DFT results

Sc3Hf2In3 in Immm by DFT (r2SCAN) → cell volume per atom 22.4 Å3/atom
tetragonal ZrPt5Ga in P4/mmm by DFT (r2SCAN) → cell volume per atom 16.4 Å3/atom